glassy InGaZnO4, O atom (bonded to 1 In, 2 Ga and 1 Zn; 3.17 Å from the defect) at an O vacancy holding one H (charge -1; as H on metal; the missing O was bonded to 1 In, 1 Ga and 2 Zn; nearest metals Ga at 1.7 Å, Zn at 2.0 Å, Zn at 2.4 Å, In at 3.1 Å and Ga at 3.2 Å) by LAK on r²SCAN geometries (remark: such values missed their lab check; a learned potential made the glass; it may ionize in a larger cell; metals trap two of the electrons, and in HSE06 such forms are almost never as stable as charge +1) => C_Q(¹⁷O) -2.23 MHz